First-principles data

Within rev-vdW-DF2//r2SCAN+rVV10, the reaction [C2H3O2]* + Hf(OiPr)4 → OiPr* + [C2H3O2]Hf(OiPr)3* (Hf(OiPr)4 = tetraisopropoxohafnium) at a full inhibitor layer of acetic acid (bound by AcOH → C2H3O2* + ½ H2; 6.7 per nm²), less one molecule per cell, on bare Cu(111) (1.48 nm² cell) (remark: not checked against measurements; an unconfirmed saddle) is found to have a saddle-point energy relative to the isolated reactants of 0.31 eV and an activation energy from the adsorbed state of 1.02 eV.
Within transition-state theory on r2SCAN+rVV10, the reaction O-H* + MoCp2H2 → O-MoH(C5H5)2* + H2 (MoCp2H2 = bis(cyclopentadienyl)dihydridomolybdenum) on amorphous Ta$_2$O$_5$ with 4.7 OH/nm² (lateral cell area 1.27 nm², under 10 Pa of gas) (remark: this method missed its lab check on sticking probabilities; a lower path may exist; a structure isn't fully relaxed; one patch of a glass that a learned potential made; the slab has a lower form) is found to have a log10(net TOF / s⁻¹) at 150 °C, without competing reactions of -3.3, a log10(net TOF / s⁻¹) at 250 °C, without competing reactions of -2.0, a log10(net TOF / s⁻¹) at 350 °C, without competing reactions of -1.8 and a log10(net TOF / s⁻¹) at 450 °C, without competing reactions of -1.6.